Computed values

Calculations on Au$_3$Zn on a ZnO (0001) substrate with DFT-r2SCAN yield an interface energy of 1.07 J/m².

Calculations on Im-3m Cr(111) on P-3m1 SrZn2As2(0001) with r2SCAN+rVV10 with HSE06 band edges (remark: this method failed a lab check: a barrier's change between two metals on one substrate) yield an electron barrier of 0.36 eV and a hole barrier of 0.73 eV.

With r2SCAN+rVV10 with HSE06 band edges, we obtain for trigonal AgScSe$_2$ (10$\bar{1}$2) contacted by cubic NdZn (110) (remark: this method failed a lab check: a barrier's change between two metals on one substrate; 4f levels left out) an electron barrier of 0.21 eV and a hole barrier of 1.14 eV.

Calculations on a-Zr$_{0.7}$Sc$_{0.3}$O$_{1.13}$N$_{0.48}$/GaN with dielectric-dependent PBE0 (remark: a learned potential made the glass) yield a theoretical insulator gap of 3.915 eV.